Calculated properties

C4Hf3Ti [Pm-3m] was studied in DFT-r2SCAN, where its density of states within about 0.2 eV of the Fermi level equals 0.113 states/eV per atom.
Cu2InSb2Sn [R3m] was studied in DFT-PBEsol, where its density of states within about 0.2 eV of the Fermi level equals 0.404 states/eV per atom.
Ge2La2ScZr [Immm] (under an applied pressure of 2 GPa) was studied in DFT-r2SCAN, where its density of states within about 0.2 eV of the Fermi level equals 1.209 states/eV per atom.
CuPt2W [P4/mmm] (+1.5% biaxial strain in (100), no Poisson relaxation) was studied in DFT-HSE06, where its density of states within about 0.2 eV of the Fermi level equals 0.297 states/eV per atom, its mean Fermi velocity equals 7.622 10⁵ m/s, its energy relative to the unstrained cell equals 10.77 meV/atom and its mean in-plane stress, positive in tension equals 7.673 GPa.
AgZn2Zr3 [P4/mmm] (biaxially strained by -1.6% in the (001) plane) was studied in rev-vdW-DF2, where its density of states within about 0.2 eV of the Fermi level equals 0.674 states/eV per atom.
Within DFT-PBEsol, C5Mo2Si3 [R3m] is found to have a density of states within about 0.2 eV of the Fermi level of 0.344 states/eV per atom.
CuHf3Rh2 [P4/mmm] was studied in MS-PBEl, where its density of states within about 0.2 eV of the Fermi level equals 0.715 states/eV per atom.
Within optB86b-vdW, GaV5 [Cmmm] (constrained to the V5Si lattice) is found to have a density of states within about 0.2 eV of the Fermi level of 1.043 states/eV per atom.
Sb4AlNAs4 [I-4] was studied in DFT-r2SCAN, where its density of states within about 0.2 eV of the Fermi level equals 0.069 states/eV per atom.
CGeSi2 [Fmm2] was studied in DFT (LDA), where its density of states within about 0.2 eV of the Fermi level equals 0.064 states/eV per atom.
Within DFT-HSE06, In2Ni [Fm-3m] (+2% biaxial strain in (001), no Poisson relaxation) is found to have a density of states within about 0.2 eV of the Fermi level of 0.362 states/eV per atom, a mean Fermi velocity of 12.14 10⁵ m/s, an energy relative to the unstrained cell of 10.32 meV/atom and a mean in-plane stress, positive in tension of 3.879 GPa.
Mn2V [C2/m] was studied in DFT-r2SCAN (remark: doubtful), where its density of states within about 0.2 eV of the Fermi level equals 0.569 states/eV per atom, its spin polarisation near the Fermi level equals -20.65 % and its largest spin moment on one atom equals 3.485 μB.
Within r2SCAN+rVV10, LaNiSi [I41md] is found to have a density of states within about 0.2 eV of the Fermi level of 0.740 states/eV per atom.
Within optB88-vdW, Cu3Ni3Sn2 [Fmmm] (biaxially strained by -1.5% in the (100) plane) is found to have a density of states within about 0.2 eV of the Fermi level of 0.530 states/eV per atom.
Within optB88-vdW, RhTi [P2/m] is found to have a density of states within about 0.2 eV of the Fermi level of 0.989 states/eV per atom.
LiZrSe2 [P-3m1] (+1.5% uniaxial strain along [0001]) was studied in DFT-r2SCAN, where its density of states within about 0.2 eV of the Fermi level equals 0.405 states/eV per atom, its mean Fermi velocity equals 5.161 10⁵ m/s, its energy relative to the unstrained cell equals 1.203 meV/atom and its uniaxial stress, positive in tension equals 1.256 GPa.
Within DFT-PBEsol, CaLaIn4 [Imm2] is found to have a density of states within about 0.2 eV of the Fermi level of 0.567 states/eV per atom, a shear modulus (Hill average) of 25.60 GPa, a Young's modulus (Hill average) of 65.89 GPa, a Poisson's ratio (Hill average) of 0.287, a longitudinal speed of sound in a polycrystal of 3.612 km/s and a transverse speed of sound in a polycrystal of 1.974 km/s.
AlHfNi6 [P-6m2] (constrained to the HfNi6Sn lattice) was studied in DFT-HSE06, where its density of states within about 0.2 eV of the Fermi level equals 0.265 states/eV per atom.
AsBiPSbTi4 [P2/m] was studied in DFT-HSE06, where its density of states within about 0.2 eV of the Fermi level equals 0.380 states/eV per atom, its shear modulus (Hill average) equals 60.52 GPa, its Young's modulus (Hill average) equals 153.8 GPa, its Poisson's ratio (Hill average) equals 0.271, its longitudinal speed of sound in a polycrystal equals 5.276 km/s and its transverse speed of sound in a polycrystal equals 2.957 km/s.
Within DFT (LDA), AgCaMgY [F-43m] (uniaxial strain ∥ [110]: +1.2%) is found to have a density of states within about 0.2 eV of the Fermi level of 0.774 states/eV per atom and a mean Fermi velocity of 3.966 10⁵ m/s.
GaMg3O [Pm-3m] was studied in AM05, where its density of states within about 0.2 eV of the Fermi level equals 0.290 states/eV per atom.
HfRu2P2 [I4/mmm] was studied in TM, where its density of states within about 0.2 eV of the Fermi level equals 0.343 states/eV per atom.
Within SOGGA11, LaAg2Si2 [I4/mmm] is found to have a density of states within about 0.2 eV of the Fermi level of 0.269 states/eV per atom.
Sn3Si7 [I-4m2] (on the lattice of Ge3Si7) was studied in DFT-PBEsol, where its density of states within about 0.2 eV of the Fermi level equals 0.161 states/eV per atom.